First-principles data

- magnesium silicide (Pnma), Ag substitutional on Mg (Ag_Mg) (12-fold site), 1 of 16 replaced: r2SCAN meta-GGA substitution energy E_sub 0.34 eV
- Zn2GeO4 (R-3), Bi substituting for Ge, 1 in 6: DFT-LDA (remark: doubtful: it includes the strain energy of another functional's geometry) substitution energy E_sub 3.77 eV
- ordered HfAs0.5P0.5 (R3m), Sc substitutional on Hf (Sc_Hf) (site 2 of 2), 1 of 26 replaced: PET-OMat-S (machine-learned potential) substitution energy E_sub -0.36 eV
- Y2HfO5 (C2/c), Nb substituting for Hf, 1 in 4: HSE06 hybrid DFT substitution energy E_sub 3.10 eV